| Compound | Space group | Case | Method | Remark | CBM effective mass [m_0] |
|---|---|---|---|---|---|
| C$_{12}$H$_{28}$NiP$_{2}$Se$_{4}$ | P2$_{1}$/c, no. 14 | at 1.5 gigapascals | rVV10 | - | 2.18 |
| As$_{2}$S$_{2}$Se | R-3m, no. 166 | - | HSEsol | - | 0.18 |
| Al$_{3}$Ga$_{5}$Se$_{5}$S$_{3}$ | P3m1, no. 156 | - | rev-vdW-DF2 | - | 0.53 |
| Rb$_{2}$AuCuTe$_{2}$ (rubidium gold copper telluride) | C2/m, no. 12 | - | DFT (LDA) | - | 0.25 |
| CTe2 | Pbcn | - | PBEsol+D3 | doubtful | 0.83 |
| Pb$_{2}$ScBiO$_{6}$ (lead scandium bismuth oxide) | R-3, no. 148 | uniaxial strain ε = +1.5% along [0001] | DFT-HSE06 | - | 0.54 |
| lithium aluminum disulfide | R-3m, no. 166 | - | DFT-PBEsol | - | 0.51 |
| Mg$_{4}$S$_{2}$I$_{3}$Br | Cm, no. 8 | with the lattice vectors of Mg$_{4}$Se$_{2}$I$_{3}$Br | rVV10 | doubtful | 0.43 |
| germanium tetrabromide | C2/c, no. 15 | at 8 gigapascals | revTPSS | - | 0.99 |
| Sn3GeO8 | Pmmm | -0.5% biaxial strain in the (010) plane | DFT (LDA) | - | 0.16 |
| TlLuTe$_{2}$ (thallium lutetium telluride) | P6$_{3}$/mmc, no. 194 | - | BEEF-vdW | - | 0.31 |
| InGaO$_{3}$ (indium gallium oxide) | Cmc2$_{1}$, no. 36 | - | r2SCAN+D3(BJ) | - | 0.24 |